Simulation summary

(001)-oriented ScCr2Te4 surface (C2/m, no. 12), film thickness 18.4 Å | r2SCAN | near-Fermi-level density of states (DOS, window half-width ≈ 0.2 eV): 0.409 states/eV per atom | electron spin polarization in an energy window around EF: 84.36 % | largest local magnetic moment (spin contribution): 3.456 μ_B
Nb4WSi3 (I4/mcm), (101) surface, 6.7 Å film | PBEsol | near-Fermi-level density of states (DOS, window half-width ≈ 0.2 eV): 0.669 states/eV per atom
(100)-oriented CaLaZn surface (I4mm, no. 107), film thickness 5.4 Å | PBEsol | near-Fermi-level density of states (DOS, window half-width ≈ 0.2 eV): 0.932 states/eV per atom
(10-10)-oriented Zr2Ni4InGa surface (P-3m1, no. 164), film thickness 7.2 Å | r2SCAN | near-Fermi-level density of states (DOS, window half-width ≈ 0.2 eV): 0.700 states/eV per atom
Hf2Mn3Fe, (10-10) film, ~12 Å thick, indexed on the ordered crystal's axes, outermost Mn replaced by Co | PBEsol | near-Fermi-level density of states (DOS, window half-width ≈ 0.2 eV): 1.296 states/eV per atom | electron spin polarization in an energy window around EF: -0.94 % | largest local magnetic moment (spin contribution): 1.552 μ_B
Zr4C3P (R-3m, no. 166) | r2SCAN+SOC | near-Fermi-level density of states (DOS, window half-width ≈ 0.2 eV): 0.151 states/eV per atom
(11-20)-oriented Mg2Pd4In3 surface (P-3m1, no. 164), film thickness 4.5 Å | r2SCAN (remark: doubtful) | near-Fermi-level density of states (DOS, window half-width ≈ 0.2 eV): 0.451 states/eV per atom
U2Pt2In (P4/mbm, no. 127) | LDA (remark: not the ground state) | near-Fermi-level density of states (DOS, window half-width ≈ 0.2 eV): 2.800 states/eV per atom | electron spin polarization in an energy window around EF: 68.31 % | largest local magnetic moment (spin contribution): 1.387 μ_B
ordered Ba0.5Sr0.5Au2 (Immm, no. 71) | PBEsol | near-Fermi-level density of states (DOS, window half-width ≈ 0.2 eV): 0.311 states/eV per atom | polycrystalline shear modulus in the Voigt-Reuss-Hill approximation: 19.59 GPa | Hill Young's modulus EH: 52.68 GPa | Poisson's ratio (Voigt–Reuss–Hill average): 0.344 | aggregate compressional wave velocity VP: 2.761 km s⁻¹ | shear sound speed (polycrystalline): 1.345 km s⁻¹
TiBi4 (C2/c, no. 15) | PBEsol (remark: doubtful: it relaxed to a cell whose proportions differ from the given one's by over 8%) | near-Fermi-level density of states (DOS, window half-width ≈ 0.2 eV): 0.654 states/eV per atom
(101)-oriented V8Cr surface (I4/mmm, no. 139), film thickness 5.6 Å | HSE06 | near-Fermi-level density of states (DOS, window half-width ≈ 0.2 eV): 0.760 states/eV per atom
CaZrIr2Al (I-4m2), (100) surface, 8.4 Å film | LDA | near-Fermi-level density of states (DOS, window half-width ≈ 0.2 eV): 0.513 states/eV per atom
(001)-oriented Mg5In6Ga surface (Immm, no. 71), film thickness 13.5 Å | HSE06 (remark: doubtful) | near-Fermi-level density of states (DOS, window half-width ≈ 0.2 eV): 0.376 states/eV per atom
(101)-oriented MgHf4In5 surface (P4/mmm, no. 123), film thickness 6.1 Å | r2SCAN | near-Fermi-level density of states (DOS, window half-width ≈ 0.2 eV): 1.006 states/eV per atom
(0001)-oriented MgAg3 surface (P63/mmc, no. 194), film thickness 9.5 Å | BEEF-vdW (remark: doubtful) | near-Fermi-level density of states (DOS, window half-width ≈ 0.2 eV): 0.351 states/eV per atom
(001)-oriented A15 molybdenum surface, film thickness 10.6 Å | PBEsol | near-Fermi-level density of states (DOS, window half-width ≈ 0.2 eV): 0.852 states/eV per atom